Formula, Symmetry, Functional, Result
Sn3S5Se, Cm, PET-OMat-S+D3(BJ) (machine-learned potential), G_VRH 19.69 GPa; Hill-averaged Young's modulus 49.73 GPa; isotropic Poisson ratio (VRH) 0.263
Ir3TeSe5, Cm, PET-MAD-S 1.6 (machine-learned potential), G_VRH 47.34 GPa; Hill-averaged Young's modulus 121.3 GPa; maximum phonon frequency at Γ (simulation cell) 243.0 cm^-1; ΔH_mix relative to IrTe2 (C2/m) and IrSe2 (C2/m) -3.351 meV atom⁻¹; isotropic Poisson ratio (VRH) 0.281; polycrystalline P-wave velocity 3.971 km s⁻¹
Rb2SBr3I3, R3m, PET-MAD-S 1.6 (machine-learned potential), G_VRH 7.14 GPa; Hill-averaged Young's modulus 17.97 GPa; C11 22.92 GPa; C12 7.31 GPa; C13 6.61 GPa; C33 24.53 GPa
Ni2CuSn, Ama2, PET-OMat-S (machine-learned potential), G_VRH 51.09 GPa; Hill-averaged Young's modulus 137.4 GPa; isotropic Poisson ratio (VRH) 0.345; polycrystalline P-wave velocity 4.807 km s⁻¹; transverse sound velocity vt of the polycrystalline aggregate 2.340 km s⁻¹; elastic-constant Debye temperature TD 330.1 K